First-principles data

1. melt-quenched amorphous InGaZnO$_{4}$ (quench rate 270 K/ps), Ga atom (neighbours O at 1.83, 1.83 and 1.88 Å; nearest metal Zn at 2.83 Å; 1.61 Å from the defect) with the most spin in its sphere at an O vacancy (charge +1; the missing O was bonded to 1 In, 1 Ga and 2 Zn; nearest metals Ga at 1.6 Å, Zn at 2.1 Å, In at 2.3 Å, Zn at 2.7 Å and Ga at 3.4 Å): HSE06 on r²SCAN geometries (remark: not checked against measurements; a learned potential made the glass; the structure isn't a minimum in HSE06; this method's Ga and In couplings were 30 to 70% too small in two measured radicals; the isotropic part lacks core polarization; this form is never the stable one in HSE06) isotropic ⁶⁹Ga hyperfine interaction A$_{iso}$ 1739 MHz, smallest-magnitude ⁶⁹Ga A-tensor principal value 1668 MHz, gallium-69 principal hyperfine parameter A of intermediate magnitude 1670 MHz, ⁶⁹Ga hyperfine tensor eigenvalue of greatest magnitude 1879 MHz